Calculated properties

Crystal, System, Functional, Remark, Result
"In-Ga-Zn oxide (amorphous, 1:3:6 metal atomic ratio)", "O atom (bonded to 1 In, 1 Ga and 2 Zn; 3.92 Å from the defect) at interstitial H (charge +1; as a hydroxyl; nearest metals Zn at 2.3 Å, Zn at 2.4 Å, Zn at 2.5 Å, Zn at 2.6 Å and In at 2.8 Å)", HSE06 on r2SCAN geometries, such values missed their lab check; a learned potential made the glass; includes a lasting rearrangement of the glass, electric quadrupole coupling constant C_Q of the O-17 nucleus -2.54 MHz
amorphous Ga-Zn oxide (Ga:Zn = 1:1), "O atom (bonded to 1 Ga and 2 Zn; 2.97 Å from the defect) at interstitial H (charge +1; as a hydroxyl; nearest metals Ga at 2.4 Å, Ga at 2.4 Å, Zn at 2.5 Å, Zn at 2.6 Å and Zn at 2.9 Å)", HSE06 on r2SCAN geometries, such values missed their lab check; a learned potential made the glass, electric quadrupole coupling constant C_Q of the O-17 nucleus 3.38 MHz
amorphous In-Ga-Zn oxide (In:Ga:Zn = 3:2:1), "O atom (bonded to 2 In and 1 Ga; 3.75 Å from the defect) at an O vacancy (charge +2; the missing O was bonded to 3 In; nearest metals In at 2.0 Å, In at 2.3 Å, In at 2.4 Å, Ga at 3.1 Å and Ga at 3.4 Å)", LAK on r2SCAN geometries, such values missed their lab check; a learned potential made the glass, electric quadrupole coupling constant C_Q of the O-17 nucleus 4.69 MHz
"In-Ga-Zn oxide (amorphous, 3:1:1 metal atomic ratio)", "O atom (bonded to 4 In; 2.75 Å from the defect) at an O vacancy with one H 3.9 Å away (charge +1; as H on metal; the missing O was bonded to 1 In and 3 Zn; the metals nearest to the vacant site are Zn at 2.0 Å, Zn at 2.1 Å, Zn at 2.4 Å, In at 2.5 Å and In at 3.0 Å)", DFT (r2SCAN), "such values missed their lab check; a learned potential made the glass; the sign means little, as η is near 1", electric quadrupole coupling constant C_Q of the O-17 nucleus 1.41 MHz; EFG tensor asymmetry 0.93
amorphous In-Zn oxide (In:Zn = 1:3), "O atom (bonded to 1 In and 3 Zn; 3.16 Å from the defect) at an O vacancy holding one H (charge +1; as H on metal; the missing O was bonded to 2 In and 2 Zn; nearest metals Zn at 1.9 Å, Zn at 2.2 Å, In at 2.4 Å, In at 2.4 Å and Zn at 3.1 Å)", DFT (r2SCAN), such values missed their lab check; a learned potential made the glass, electric quadrupole coupling constant C_Q of the O-17 nucleus 2.33 MHz; EFG tensor asymmetry 0.85
"In-Ga-Zn oxide (amorphous, 2:3:1 metal atomic ratio)", "O atom (bonded to 2 Ga and 1 Zn; 3.31 Å from the defect) at an O vacancy (charge +2; the missing O was bonded to 2 Ga and 1 Zn; nearest metals Zn at 2.2 Å, In at 2.5 Å, Ga at 2.7 Å, Ga at 3.0 Å and Zn at 3.2 Å)", HSE06 on r2SCAN geometries, such values missed their lab check; a learned potential made the glass, electric quadrupole coupling constant C_Q of the O-17 nucleus 5.89 MHz
amorphous indium gallium oxide with an atomic In:Ga ratio of 3:1, "O atom (bonded to 4 In; 3.11 Å from the defect) at interstitial H (charge -1; as H on metal; nearest metals In at 1.8 Å, In at 2.1 Å, In at 2.3 Å, In at 2.8 Å and In at 3.5 Å)", DFT (r2SCAN), such values missed their lab check; a learned potential made the glass; usually not the lowest form at this charge, electric quadrupole coupling constant C_Q of the O-17 nucleus 2.52 MHz; EFG tensor asymmetry 0.70
amorphous indium gallium oxide with an atomic In:Ga ratio of 1:1, "O atom (bonded to 1 In and 2 Ga; 2.49 Å from the defect) at an O vacancy with one H 2.1 Å away (charge -1; as H on metal; the missing O was bonded to 1 In and 2 Ga; the metals nearest to the vacant site are Ga at 1.4 Å, In at 1.7 Å, Ga at 2.5 Å, Ga at 3.4 Å and Ga at 3.4 Å)", DFT (r2SCAN), "such values missed their lab check; a learned potential made the glass; the structure isn't a minimum in HSE06; metals trap two of the electrons, and in HSE06 such forms are almost never as stable as charge +1", electric quadrupole coupling constant C_Q of the O-17 nucleus 5.91 MHz; EFG tensor asymmetry 0.19
amorphous indium zinc oxide with an atomic In:Zn ratio of 1:2, "O atom (bonded to 1 In and 3 Zn; 2.74 Å from the defect) at interstitial H (charge -1; as a hydroxyl; nearest metals Zn at 2.3 Å, Zn at 2.4 Å, In at 2.8 Å, Zn at 3.0 Å and In at 3.0 Å)", LAK on r2SCAN geometries, "such values missed their lab check; a learned potential made the glass; it may ionize in a larger cell; metals trap two of the electrons, and in HSE06 such forms are almost never as stable as charge +1", electric quadrupole coupling constant C_Q of the O-17 nucleus 2.70 MHz
amorphous indium gallium oxide with an atomic In:Ga ratio of 1:2, "O atom (bonded to 1 In and 2 Ga; 2.90 Å from the defect) at interstitial H (charge +1; as a hydroxyl; nearest metals Ga at 2.3 Å, In at 2.6 Å, In at 2.6 Å, Ga at 2.7 Å and Ga at 2.7 Å)", LAK on r2SCAN geometries, such values missed their lab check; a learned potential made the glass, electric quadrupole coupling constant C_Q of the O-17 nucleus 5.10 MHz
"In-Ga-Zn oxide (amorphous, 2:1:3 metal atomic ratio)", "O atom (bonded to 3 In and 1 Zn at 2.04 to 2.32 Å), defect-free, quenched sample 7", LAK on r2SCAN geometries, such values missed their lab check; a learned potential made the glass, electric quadrupole coupling constant C_Q of the O-17 nucleus 3.42 MHz
"In-Ga-Zn oxide (amorphous, 2:1:2 metal atomic ratio)", "O atom (bonded to 2 In and 2 Zn; 2.92 Å from the defect) at interstitial H (charge +1; as a hydroxyl; nearest metals Zn at 2.4 Å, Zn at 2.5 Å, Zn at 2.5 Å, In at 2.6 Å and In at 3.0 Å)", DFT (r2SCAN), such values missed their lab check; a learned potential made the glass; includes a lasting rearrangement of the glass, electric quadrupole coupling constant C_Q of the O-17 nucleus 1.97 MHz; EFG tensor asymmetry 0.86
"In-Ga-Zn oxide (amorphous, 1:4:1 metal atomic ratio)", "O atom (bonded to 2 Ga and 1 Zn; to 2 Ga and 2 Zn without the defect; 2.70 Å from the defect) at interstitial H (charge -1; as H on metal; nearest metals In at 1.9 Å, Ga at 1.9 Å, Zn at 2.6 Å, Ga at 2.8 Å and Zn at 3.1 Å)", HSE06 on r2SCAN geometries, such values missed their lab check; a learned potential made the glass; usually not the lowest form at this charge; includes a lasting rearrangement of the glass, electric quadrupole coupling constant C_Q of the O-17 nucleus 5.50 MHz
amorphous indium zinc oxide with an atomic In:Zn ratio of 1:5, "O atom (bonded to 2 In and 2 Zn; 3.65 Å from the defect) at an O vacancy holding two H (charge +2; as one H on metal and a hydroxyl; the missing O was bonded to 4 Zn; nearest metals Zn at 1.9 Å, Zn at 2.0 Å, Zn at 2.2 Å, Zn at 2.4 Å and Zn at 2.7 Å)", HSE06 on r2SCAN geometries, such values missed their lab check; a learned potential made the glass, electric quadrupole coupling constant C_Q of the O-17 nucleus 1.91 MHz
"In-Ga-Zn oxide (amorphous, 10:1:1 metal atomic ratio)", "O atom (bonded to 4 In at 2.12 to 2.49 Å), defect-free, quenched sample 6", LAK on r2SCAN geometries, such values missed their lab check; a learned potential made the glass, electric quadrupole coupling constant C_Q of the O-17 nucleus -3.14 MHz
"In-Ga-Zn oxide (amorphous, 5:1:6 metal atomic ratio)", "O atom (bonded to 2 In and 2 Zn at 2.00 to 2.35 Å), defect-free, quenched sample 5", LAK on r2SCAN geometries, such values missed their lab check; a learned potential made the glass, electric quadrupole coupling constant C_Q of the O-17 nucleus 3.57 MHz